| compound | space group | theory | result |
|---|---|---|---|
| rhombohedral Co$_3$SeSi$_2$S | R3m, #160 | LDA | density of states within about 0.2 eV of the Fermi level 0.661 states/eV per atom; largest spin moment on one atom 0.000 μB |
| trigonal Ge$_2$SbBiTe$_5$ | P3m1, #156 | r2SCAN+rVV10 | hole mass (harmonic mean over directions) 0.099 m_e |